Within r²SCAN+rVV10, Zr4TaN4 (space group I4/m) is found to have a ΔEf of -1.74 eV atom⁻¹.

Within r²SCAN+rVV10, the (11-20) surface of Ca3TeO6 (space group R-3) (remark: from the mean of two faces 0.8 eV apart; about 1.5 eV less on a face of like energy) is found to have an electron affinity (semilocal DFT) of 1.71 eV and a semilocal IP of 5.60 eV.

Within r²SCAN, MgFeGaO4 (space group Imma) is found to have a ΔEf of -2.18 eV atom⁻¹.

the (2 1 1) Nd3Ni3Bi4 surface (space group I-43d) (treated as non-magnetic) was studied in r²SCAN, where its surface energy per unit area equals 0.92 J/m^2.

Within r²SCAN+U+rVV10, antipovite (Cu5O2(PO4)2) is found to have a calculated Eg^dir of 1.96 eV.

Within r²SCAN+D4, the (0001) Sb4Te3 surface (space group R-3m) is found to have a WF of 4.40 eV.

Within r²SCAN+rVV10, lithium thioantimonate (Li3SbS4) (space group Pmn21) is found to have a magnetic moment of 0.00 μB/atom.

The (110) surface of Re2Al (space group I4/mmm) was studied in RPBE, where its surface energy per unit area equals 2.45 J/m^2.

Within r²SCAN, FeB-type manganese monoboride (space group Pnma) is found to have an elongation ratio of the Wulff shape of 1.05, an ECS flatness of 1.054, a relative area of the most exposed facet family in the Wulff construction of 30 %, a weighted surface energy γ̄ (Wulff shape) of 2.75 J/m^2, a formation energy of a 5 nm nanoparticle of -0.285 eV atom⁻¹ and a sphericity of the equilibrium crystal shape of 0.94.

A neutral Te monovacancy (VTe) in Ge5Te6 (space group R-3m) (Te-rich) was studied in r²SCAN, where its energy of formation equals 0.52 eV.

Within an optimally tuned hybrid with spin-orbit coupling, lanthanum lutetium gallium garnet (La3Lu2Ga3O12) (space group Ia-3d) is found to have a calculated Eg of 5.57 eV.

Within r²SCAN, Er2MnIr3 (space group P63/mmc) is found to have a mean atomic volume of 17.4 Å^3/atom.

Within r²SCAN, the (13-1) surface of SrBiO2(NO3) (space group Cm) is found to have a surface energy per unit area of 0.46 J/m^2.

CdZn2Se3 (space group Cc) was studied in DD-r²SCANH with spin-orbit coupling, where its minimum direct energy gap less the fundamental gap with the dielectric-dependent hybrid DD-r²SCANH equals 0.00 eV.

Within r²SCANh, BaMg8Cd7O16 (space group P-1) is found to have a mean atomic volume of 11.5 Å^3/atom.

VCd7Si8As4P12 (space group P1) was studied in HSE06, where its magnetic moment equals 0.00 μB/atom.